Computed values

HSE06 on r2SCAN geometries run on Si3Ge (P-4m2) with Sb on 6.25% of the Ge sites (7.5×10²⁰ cm⁻³), ordered alloy, periodic array of neutral dopants, at the undoped r2SCAN lattice, no spin-orbit coupling (remark: this method missed its lab check) finished: optical effective mass of the undoped host in the rigid-band approximation at the same electron concentration = 0.433 m0, unscreened plasma energy E_p for an equal density of conduction electrons in the frozen band structure of the undoped crystal = 1.55 eV
TASK on r2SCAN geometries run on Si3Ge (P-4m2) containing 1.5×10²¹ cm⁻³ of substitutional P_Ge (12.5% of the Ge sublattice), ordered alloy, neutral dopants in a periodic supercell, undoped r2SCAN lattice parameters, without SOC (remark: the same calculation in HSE06 missed its lab check) finished: optical effective mass of the undoped host in the rigid-band approximation at the same electron concentration = 0.453 m0, unscreened plasma energy E_p for an equal density of conduction electrons in the frozen band structure of the undoped crystal = 2.14 eV
HSE06 on r2SCAN geometries run on As-doped Si3Ge (P-4m2, 1.5×10²¹ cm⁻³, 4.17% of Si sites substituted), ordered alloy, periodic array of neutral dopants, site beside 2 Si and 2 Ge, at the undoped r2SCAN lattice, site symmetry mm2, no spin-orbit coupling (remark: this method missed its lab check; another form is close in energy, and other methods may prefer it; the sampled k-points may miss some valleys) finished: conductivity effective mass of the undoped host with an equal electron concentration in jellium = 0.438 m0, unscreened ħω_p (undoped host, same electron count, jellium background) = 2.18 eV
TASK on r2SCAN geometries run on Bi-doped SiGe (F-43m, 6.25% of Ge sites substituted, 1.5×10²¹ cm⁻³), ordered alloy, neutral dopants in a periodic supercell, undoped r2SCAN lattice parameters, without SOC (remark: the same calculation in HSE06 missed its lab check) finished: optical effective mass of the undoped host in the rigid-band approximation at the same electron concentration = 0.383 m0, unscreened plasma energy E_p for an equal density of conduction electrons in the frozen band structure of the undoped crystal = 2.30 eV
r2SCAN on r2SCAN+rVV10 geometries run on As-substituted 2H-MoTe2 (P63/mmc, 2.08% of Te replaced, N_As = 5.4×10²⁰ cm⁻³), bulk layered material, ordered neutral dopants, lattice constants fixed at pristine r2SCAN+rVV10 values, SOC neglected (remark: the same calculation in HSE06 missed its lab check) finished: optical mass m_opt of the pristine host in the rigid-band approximation (RBA) at equivalent hole doping = 1.25 m0, bare plasma energy for the same number of holes in the rigid bands of the undoped host = 0.774 eV
HSE06 on r2SCAN geometries run on P-substituted 4H-SiC (P63mc, 2.08% of C atoms replaced, dopant density 1.0×10²¹ cm⁻³), ordered array of neutral impurities on hexagonal (h) sites, 4 nearest-neighbor Si, pure host's r2SCAN lattice, local symmetry 3m, spin-orbit coupling neglected (remark: this method missed its lab check; another form is close in energy, and other methods may prefer it) finished: optical effective mass of the undoped host in the rigid-band approximation at the same electron concentration = 0.421 m0, unscreened plasma energy E_p for an equal density of conduction electrons in the frozen band structure of the undoped crystal = 1.82 eV
LAK on r2SCAN geometries run on As-substituted 4H-SiC (P63mc, 2.78% of C atoms replaced, dopant density 1.3×10²¹ cm⁻³), ordered array of neutral impurities on hexagonal (h) sites, 4 nearest-neighbor Si, pure host's r2SCAN lattice, local symmetry 3m, spin-orbit coupling neglected (remark: the same calculation in HSE06 missed its lab check; another form is close in energy, and other methods may prefer it) finished: optical effective mass of the undoped host in the rigid-band approximation at the same electron concentration = 0.456 m0, unscreened plasma energy E_p for an equal density of conduction electrons in the frozen band structure of the undoped crystal = 2.02 eV
TASK on r2SCAN geometries run on substitutional Si_(1−x)As_x (Fd-3m, x = 3.12%, [As] = 1.5×10²¹ cm⁻³), non-SOC calculation, ordered array of neutral impurities, host at its undoped r2SCAN lattice constants (remark: the same calculation in HSE06 missed its lab check) finished: optical effective mass of the undoped host in the rigid-band approximation at the same electron concentration = 0.360 m0, unscreened plasma energy E_p for an equal density of conduction electrons in the frozen band structure of the undoped crystal = 2.44 eV
r2SCAN run on Ga-doped SiGe (F-43m, 6.25% of Ge sites substituted, 1.5×10²¹ cm⁻³), ordered alloy, neutral dopants in a periodic supercell, undoped r2SCAN lattice parameters, without SOC (remark: the same calculation in HSE06 missed its lab check) finished: optical mass m_opt of the pristine host in the rigid-band approximation (RBA) at equivalent hole doping = 0.347 m0, bare plasma energy for the same number of holes in the rigid bands of the undoped host = 2.41 eV
LAK on r2SCAN geometries run on B-doped Si3Ge (P-4m2, 2.08% of Ge sites substituted, 2.5×10²⁰ cm⁻³), ordered alloy, neutral dopants in a periodic supercell, undoped r2SCAN lattice parameters, without SOC (remark: the same calculation in HSE06 missed its lab check) finished: optical mass m_opt of the pristine host in the rigid-band approximation (RBA) at equivalent hole doping = 0.331 m0, bare plasma energy for the same number of holes in the rigid bands of the undoped host = 1.02 eV
TASK on r2SCAN+rVV10 geometries run on As-substituted 2H-MoSe2 (P63/mmc, 2.08% of Se replaced, N_As = 6.7×10²⁰ cm⁻³), bulk layered material, ordered neutral dopants, lattice constants fixed at pristine r2SCAN+rVV10 values, SOC neglected (remark: the same calculation in HSE06 missed its lab check; the sampled k-points may miss some valleys) finished: optical effective mass of the undoped host with the same number of holes in a jellium background = 0.951 m0, unscreened intraband plasma energy ħω_p of the undoped host cell charged with an equal number of holes in jellium = 0.988 eV
TASK on r2SCAN geometries run on Te-doped Si3Ge (P-4m2, 1.5×10²¹ cm⁻³, 12.5% of Ge sites substituted), ordered alloy, neutral dopants in a periodic supercell, undoped r2SCAN lattice parameters, without SOC (remark: the same calculation in HSE06 missed its lab check; the sampled k-points may miss some valleys) finished: conductivity effective mass of the undoped host with an equal electron concentration in jellium = 0.449 m0, unscreened ħω_p (undoped host, same electron count, jellium background) = 3.04 eV